Formula, Space group, Theory, Result
La5InAl5, P-6m2, DFT (r2SCAN), plasma frequency 2.09 eV; rms Fermi velocity 2.65 ×10⁵ m/s; resistivity times mean free path 31.3 ×10⁻¹⁶ Ω m²; lowest plasma frequency 2.05 eV; highest plasma frequency 2.11 eV; resistivity times mean free path along best axis 29.7 ×10⁻¹⁶ Ω m²
rhombohedral Zn₁₆NiSc₂, No. 160, DFT (r2SCAN), plasma frequency 3.45 eV; rms Fermi velocity 4.19 ×10⁵ m/s; resistivity times mean free path 19.0 ×10⁻¹⁶ Ω m²; lowest plasma frequency 3.25 eV; highest plasma frequency 3.82 eV; resistivity times mean free path along best axis 15.7 ×10⁻¹⁶ Ω m²
Ni8Ru, I4/mmm, DFT (r2SCAN), plasma frequency 5.61 eV; rms Fermi velocity 4.19 ×10⁵ m/s; resistivity times mean free path 8.16 ×10⁻¹⁶ Ω m²; lowest plasma frequency 5.50 eV; highest plasma frequency 5.66 eV; resistivity times mean free path along best axis 8.12 ×10⁻¹⁶ Ω m²
trigonal Cu₂CeLaGe₂, No. 164, DFT (r2SCAN), plasma frequency 1.60 eV; rms Fermi velocity 3.43 ×10⁵ m/s; resistivity times mean free path 76.9 ×10⁻¹⁶ Ω m²; lowest plasma frequency 0.84 eV; highest plasma frequency 1.86 eV; resistivity times mean free path along best axis 58.9 ×10⁻¹⁶ Ω m²
Ca3Au5Ga6, Pmmn, DFT (r2SCAN), plasma frequency 4.07 eV; rms Fermi velocity 5.99 ×10⁵ m/s; resistivity times mean free path 19.1 ×10⁻¹⁶ Ω m²; lowest plasma frequency 2.95 eV; highest plasma frequency 5.29 eV; resistivity times mean free path along best axis 11.6 ×10⁻¹⁶ Ω m²
tetragonal InZn₄Zr₅, No. 123, DFT (r2SCAN), plasma frequency 2.61 eV; rms Fermi velocity 3.59 ×10⁵ m/s; resistivity times mean free path 27.3 ×10⁻¹⁶ Ω m²; lowest plasma frequency 1.41 eV; highest plasma frequency 3.03 eV; resistivity times mean free path along best axis 20.1 ×10⁻¹⁶ Ω m²
tetragonal Zn₂La₅Ge, No. 140, DFT (r2SCAN), plasma frequency 1.95 eV; rms Fermi velocity 2.12 ×10⁵ m/s; resistivity times mean free path 30.8 ×10⁻¹⁶ Ω m²; lowest plasma frequency 1.45 eV; highest plasma frequency 2.16 eV; resistivity times mean free path along best axis 25.8 ×10⁻¹⁶ Ω m²
orthorhombic PdIr₂Mg₃GdLa₂, No. 38, DFT (r2SCAN), plasma frequency 2.87 eV; rms Fermi velocity 3.42 ×10⁵ m/s; resistivity times mean free path 22.2 ×10⁻¹⁶ Ω m²; lowest plasma frequency 2.54 eV; highest plasma frequency 3.36 eV; resistivity times mean free path along best axis 16.3 ×10⁻¹⁶ Ω m²
tetragonal Bi₂Hf, No. 140, r2SCAN+rVV10, plasma frequency 2.52 eV; rms Fermi velocity 5.04 ×10⁵ m/s; resistivity times mean free path 42.5 ×10⁻¹⁶ Ω m²; lowest plasma frequency 2.26 eV; highest plasma frequency 2.98 eV; resistivity times mean free path along best axis 32.5 ×10⁻¹⁶ Ω m²
orthorhombic Bi₂SnIn₂Ba, No. 26, r2SCAN+rVV10, plasma frequency 2.30 eV; rms Fermi velocity 4.25 ×10⁵ m/s; resistivity times mean free path 42.3 ×10⁻¹⁶ Ω m²; lowest plasma frequency 2.03 eV; highest plasma frequency 2.64 eV; resistivity times mean free path along best axis 31.1 ×10⁻¹⁶ Ω m²
Pd9In2Sn, P4/mmm, DFT (r2SCAN), plasma frequency 4.14 eV; rms Fermi velocity 3.88 ×10⁵ m/s; resistivity times mean free path 13.2 ×10⁻¹⁶ Ω m²; lowest plasma frequency 3.70 eV; highest plasma frequency 4.34 eV; resistivity times mean free path along best axis 12.7 ×10⁻¹⁶ Ω m²
ScIn7, Fm-3m, DFT (r2SCAN), plasma frequency 6.57 eV; rms Fermi velocity 8.92 ×10⁵ m/s; resistivity times mean free path 11.1 ×10⁻¹⁶ Ω m²
Sr2ZnGeSi2, P63/mmc, DFT (r2SCAN), plasma frequency 3.14 eV; rms Fermi velocity 5.60 ×10⁵ m/s; resistivity times mean free path 29.6 ×10⁻¹⁶ Ω m²; lowest plasma frequency 1.07 eV; highest plasma frequency 3.77 eV; resistivity times mean free path along best axis 21.3 ×10⁻¹⁶ Ω m²
cubic Fe₂₂WB₆, No. 216, DFT (r2SCAN), plasma frequency 2.77 eV; rms Fermi velocity 2.29 ×10⁵ m/s; resistivity times mean free path 19.8 ×10⁻¹⁶ Ω m²; spin polarisation of current 78 %
Ca3Ag2Ge3, Cmcm, DFT (r2SCAN), plasma frequency 3.11 eV; rms Fermi velocity 4.65 ×10⁵ m/s; resistivity times mean free path 25.6 ×10⁻¹⁶ Ω m²; lowest plasma frequency 2.09 eV; highest plasma frequency 4.00 eV; resistivity times mean free path along best axis 16.2 ×10⁻¹⁶ Ω m²
Y2MgAu4In, P4/mmm, DFT (r2SCAN), plasma frequency 5.76 eV; rms Fermi velocity 7.72 ×10⁵ m/s; resistivity times mean free path 12.1 ×10⁻¹⁶ Ω m²; lowest plasma frequency 5.72 eV; highest plasma frequency 5.85 eV; resistivity times mean free path along best axis 11.9 ×10⁻¹⁶ Ω m²
tetragonal Pt₄MgBa₂Sb₃, No. 115, DFT (r2SCAN), plasma frequency 4.04 eV; rms Fermi velocity 5.85 ×10⁵ m/s; resistivity times mean free path 19.3 ×10⁻¹⁶ Ω m²; lowest plasma frequency 3.50 eV; highest plasma frequency 4.28 eV; resistivity times mean free path along best axis 15.8 ×10⁻¹⁶ Ω m²
cubic RhNi₄Sc, No. 216, DFT (r2SCAN), plasma frequency 3.19 eV; rms Fermi velocity 2.23 ×10⁵ m/s; resistivity times mean free path 12.6 ×10⁻¹⁶ Ω m²; spin polarisation of current 10 %
orthorhombic SrBaSi₂, No. 26, DFT (r2SCAN), plasma frequency 1.69 eV; rms Fermi velocity 4.08 ×10⁵ m/s; resistivity times mean free path 74.7 ×10⁻¹⁶ Ω m²; lowest plasma frequency 1.12 eV; highest plasma frequency 2.27 eV; resistivity times mean free path along best axis 46.7 ×10⁻¹⁶ Ω m²
orthorhombic Al₂AuMgBa, No. 44, DFT (r2SCAN), plasma frequency 4.32 eV; rms Fermi velocity 5.76 ×10⁵ m/s; resistivity times mean free path 17.1 ×10⁻¹⁶ Ω m²; lowest plasma frequency 3.98 eV; highest plasma frequency 4.67 eV; resistivity times mean free path along best axis 16.0 ×10⁻¹⁶ Ω m²
orthorhombic Al₂Sr₃Ge₃, No. 63, DFT (r2SCAN), plasma frequency 1.01 eV; rms Fermi velocity 3.36 ×10⁵ m/s; resistivity times mean free path 172 ×10⁻¹⁶ Ω m²; lowest plasma frequency 0.76 eV; highest plasma frequency 1.37 eV; resistivity times mean free path along best axis 99.0 ×10⁻¹⁶ Ω m²
tetragonal ZrAu₂Ge, No. 123, DFT (r2SCAN), plasma frequency 3.66 eV; rms Fermi velocity 5.51 ×10⁵ m/s; resistivity times mean free path 22.7 ×10⁻¹⁶ Ω m²; lowest plasma frequency 3.01 eV; highest plasma frequency 3.95 eV; resistivity times mean free path along best axis 18.7 ×10⁻¹⁶ Ω m²
rhombohedral Fe₁₇Nd₂N₃, No. 166, DFT (r2SCAN), plasma frequency 1.90 eV; rms Fermi velocity 2.20 ×10⁵ m/s; resistivity times mean free path 33.8 ×10⁻¹⁶ Ω m²; lowest plasma frequency 1.75 eV; highest plasma frequency 2.16 eV; resistivity times mean free path along best axis 27.9 ×10⁻¹⁶ Ω m²
orthorhombic RhNiSi, No. 62, DFT (r2SCAN), plasma frequency 2.62 eV; rms Fermi velocity 2.14 ×10⁵ m/s; resistivity times mean free path 16.5 ×10⁻¹⁶ Ω m²; lowest plasma frequency 2.19 eV; highest plasma frequency 2.93 eV; resistivity times mean free path along best axis 14.4 ×10⁻¹⁶ Ω m²